Calculated properties

Zr7C3N4 (space group Cm), As-on-N substitution (As_N) (site 2 of 4), 1 in every 12 substituted by N12 → density of states within about 0.4 eV of the Fermi level 0.258 states/eV per atom
Ag2CdAu7 (space group C2/m) by r²SCAN+rVV10 → density of states within about 0.4 eV of the Fermi level 0.257 states/eV per atom
Zr6CN (space group P-31c), B substituting for N, 1 in 4 by DFT-r2SCAN → density of states within about 0.4 eV of the Fermi level 0.872 states/eV per atom
W2Ru5Ir (space group I4/mmm), Pt substituting for Ir, 1 in 4 by AM05 → density of states within about 0.4 eV of the Fermi level 0.778 states/eV per atom
GaPt2Mg (space group I4/mmm) by DFT-HSE06 → density of states within about 0.4 eV of the Fermi level 0.195 states/eV per atom
TiSc17C12 (space group C2) by N12 → density of states within about 0.4 eV of the Fermi level 0.677 states/eV per atom
delta-Sb2Te, I-on-Te substitution (I_Te) (6-fold site), 1 in every 12 substituted by r²SCAN+rVV10 → density of states within about 0.4 eV of the Fermi level 0.313 states/eV per atom
Ga2NiRh4Mn (space group P4/mmm), Co-on-Ni substitution (Co_Ni), 1 in every 4 substituted by DFT-PBEsol → density of states within about 0.4 eV of the Fermi level 0.824 states/eV per atom, spin polarisation near the Fermi level -4.81 %, net spin moment of the cell 25.26 μB, largest spin moment on one atom 3.494 μB